NbV3CN3 in P3m1, in the unit cell of NbW3CN3 by DFT-PBEsol (remark: doubtful: the average over energy may be far from the value at the Fermi level itself, and can even change the other way) → density of states within about 0.2 eV of the Fermi energy 0.547 states/eV per atom
CrB-type ZrNi by DFT-PBEsol → density of states within about 0.2 eV of the Fermi energy 0.704 states/eV per atom, average electron speed at the Fermi level 3.106 10⁵ m/s, Voigt–Reuss–Hill shear modulus 35.35 GPa, Hill-averaged Young's modulus 98.34 GPa, isotropic Poisson ratio (VRH) 0.391, longitudinal sound velocity v_l (polycrystalline) 5.064 km/s
InAlAsP in Pmmn by DFT-PBEsol (remark: doubtful: the cells may differ in a second way, such as a distortion that only some of them made, so their differences needn't come from the stated change) → density of states within about 0.2 eV of the Fermi energy 0.485 states/eV per atom
MoNiAl2 in Fm-3m, biaxially strained by +2% in the (001) plane by DFT-r2SCAN → density of states within about 0.2 eV of the Fermi energy 0.824 states/eV per atom, average electron speed at the Fermi level 3.881 10⁵ m/s, Drude plasma energy ħω_p averaged over directions 5.583 eV, Drude ħω_p (ab-plane component) 5.675 eV, ω_p ∥ c 5.393 eV, directionally averaged resistivity–mean free path product 7.148 10⁻¹⁶ Ω m²
HfPd6Cd in P4/mmm by DFT (LDA) → density of states within about 0.2 eV of the Fermi energy 0.690 states/eV per atom
Ca2HfVSb4 in P2/m by r2SCAN+SOC → density of states within about 0.2 eV of the Fermi energy 0.450 states/eV per atom, maximum atom-resolved spin moment 2.088 μB, magnitude of the largest atomic orbital magnetic moment 0.034 μB
PtNiTe4 in C2/m by DFT (LDA) → density of states within about 0.2 eV of the Fermi energy 0.491 states/eV per atom
W3Rh in Fm-3m by DFT-r2SCAN → density of states within about 0.2 eV of the Fermi energy 1.438 states/eV per atom, average electron speed at the Fermi level 2.852 10⁵ m/s, Drude plasma energy ħω_p averaged over directions 5.467 eV, directionally averaged resistivity–mean free path product 6.764 10⁻¹⁶ Ω m²
Sc3CuAl3Si2 in P-62m by LDA (VWN) → density of states within about 0.2 eV of the Fermi energy 0.531 states/eV per atom
Y2CuAu in Fm-3m, in the unit cell of Y2CuGa by WC → density of states within about 0.2 eV of the Fermi energy 0.567 states/eV per atom, average electron speed at the Fermi level 4.372 10⁵ m/s
D022 TaPd3 in I4/mmm, ε_[100] = +2.4%, uniaxial by DFT-PBEsol → density of states within about 0.2 eV of the Fermi energy 0.363 states/eV per atom, average electron speed at the Fermi level 5.249 10⁵ m/s, strain-induced change in total energy 4.692 meV/atom, uniaxial normal stress (compression negative) 4.169 GPa
ZrNiCuAl in P-6m2 by LDA (VWN) → density of states within about 0.2 eV of the Fermi energy 0.636 states/eV per atom
In2NAs in P-4m2, -1.6% biaxial strain in the (001) plane by v2-sregTM → density of states within about 0.2 eV of the Fermi energy 0.211 states/eV per atom, average electron speed at the Fermi level 3.026 10⁵ m/s
Zr2SSeTe2 in P3m1, ε_[11-20] = +1%, uniaxial by vdW-DF-cx → density of states within about 0.2 eV of the Fermi energy 0.210 states/eV per atom
half-Heusler ScPtSn by DFT-HSE06 → density of states within about 0.2 eV of the Fermi energy 0.691 states/eV per atom, average electron speed at the Fermi level 4.690 10⁵ m/s
CrRh in Pmma, P = 2 GPa by DFT-PBEsol → density of states within about 0.2 eV of the Fermi energy 0.984 states/eV per atom, average electron speed at the Fermi level 3.556 10⁵ m/s